Computed values

r²SCAN+U gives Cr4NiZnO8 (Cm) a hole mass (at 5° from a) of 5.6 m_e, a hole mass (along b) of 8.1 m_e and a hole mass (at 5° from the normal to the ab plane) of 22 m_e.

r2SCAN gives ZrMgBi2O6 (R3) a quadrupole coupling size (Zr) of 27.1 MHz and a highest NQR line (Zr) of 8.14 MHz.

HSE06 gives CaFeO2 (P-421m) a computed band gap of 2.81 eV.

r2SCAN predicts that Pd2RuLa3 (P4/mmm) has a colour CIELAB (L*) of 79, a colour CIELAB (a*) of 0.00, a colour CIELAB (b*) of 4 and a colour CIELAB (C*) of 4.